First-principles data

Q: What does r2SCAN give for GaIr4La2Si3 [P-4m2, tetragonal]?
A: The formation energy is -1.0 eV per atom.

Task: estimate the r2SCAN result for PbCeTeO6 [P-31c].
Answer: formation energy -1.9 eV per atom

Task: estimate the r2SCAN result for CrMo6W [P4/mmm, tetragonal].
Answer: formation energy 0.1 eV per atom

Q: What does r2SCAN+rVV10 give for K2RbTe4U [P2/m, monoclinic]?
A: The formation energy is -1.1 eV per atom.

Q: What does r2SCAN give for Cs3AuF7 [P4/mbm]?
A: The formation energy is -2.2 eV per atom.

Q: What does r2SCAN give for Ba2IrPdZn6 [Fm-3m, cubic]?
A: The formation energy is -0.4 eV per atom.

Q: What does r2SCAN+rVV10 give for Ag5Br12Np [P-1, triclinic]?
A: The formation energy is -0.7 eV per atom.

Task: estimate the r2SCAN result for Ir12MnRu3 [P4/mmm, tetragonal].
Answer: formation energy -0.1 eV per atom

Q: What does r2SCAN give for Ca2MnP2 [Ibam, orthorhombic]?
A: The formation energy is -1.2 eV per atom.

Q: What does r2SCAN give for Mg3O2Sc9 [P-3m1, trigonal]?
A: The formation energy is -0.9 eV per atom.

Q: What does r2SCAN give for Cu4Ge2Sc3Si2 [Immm, orthorhombic]?
A: The formation energy is -0.6 eV per atom.

Task: estimate the r2SCAN result for InZr [I41/amd, tetragonal].
Answer: formation energy -0.4 eV per atom

Q: What does r2SCAN+rVV10 give for MgNpBr6 [C2/m]?
A: The formation energy is -1.6 eV per atom.

Q: What does r2SCAN+rVV10 give for La2SeSn [I41/amd, tetragonal]?
A: The formation energy is -1.6 eV per atom.

Q: What does r2SCAN+rVV10 give for C22H24O4S2 [P-1, triclinic]?
A: The formation energy is -0.2 eV per atom.

Task: estimate the r2SCAN+rVV10 result for AgBiCl6Rb [C2, monoclinic].
Answer: formation energy -1.2 eV per atom